Simulation summary

Within r²SCAN, the titanium niobium germanide Ti$_2$Nb$_2$Ge$_3$ [R$\bar{3}$m] is found to have a D(E) averaged from about 0.2 eV below to about 0.2 eV above E$_F$ of 0.351 states/eV per atom.

MgZnGa$_2$Al$_2$O$_8$ [Imm2] (-1% biaxial strain in the (001) plane) was studied in HSE06, where its absorption edge at α = 10 μm⁻¹ equals 6.377 eV, its R at 589 nm equals 7.168 %, its index of refraction at 589 nm equals 1.731, its 589 nm extinction coefficient equals 0.000, its index of refraction at 193 nm equals 1.958 and its 193 nm extinction coefficient equals 0.159.

Within HSE06, intermetallic SrPtCuGa$_2$ [P4/nmm] (+1.5% biaxial strain in the (001) plane, other dimensions held) (remark: doubtful) is found to have a D(E) averaged from about 0.2 eV below to about 0.2 eV above E$_F$ of 0.388 states/eV per atom.

Within r²SCAN, intermetallic Pt$_3$Ir$_2$Co$_5$ [P3m1] (+2.25% biaxial strain in the (0001) plane) is found to have an average volume per atom of 13.5 Å3/atom.

intermetallic WCo [Pmma] was studied in HSE06, where its average volume per atom equals 12.7 Å3/atom.

K2CdGeSe3S [Cmm2] was studied in r²SCAN (remark: doubtful), where its directionally averaged hole effective mass (harmonic mean) equals 0.866 mₑ.

intermetallic Sc$_5$MnBi$_3$ [P6$_3$/mcm] was studied in GGA-PBE, where its net magnetization equals 0.05 μB per atom.

the niobium indium fluoride NbInF$_3$ [Pm$\bar{3}$m] was studied in LDA, where its D(E) averaged from about 0.2 eV below to about 0.2 eV above E$_F$ equals 1.281 states/eV per atom.

intermetallic Co$_2$NiCu$_5$ [C2/m] was studied in GGA-PBEsol, where its net magnetization equals 0.41 μB per atom.

Within r²SCAN, HgZn$_3$STe$_3$ [R3m] is found to have an average volume per atom of 27.8 Å3/atom.

Within LDA, intermetallic V$_2$PdAu [P4/mmm] is found to have an average volume per atom of 13.9 Å3/atom.

Zn$_2$SeTe [P$\bar{4}$m2] was studied in Stillinger-Weber (force field), where its average volume per atom equals 25.6 Å3/atom.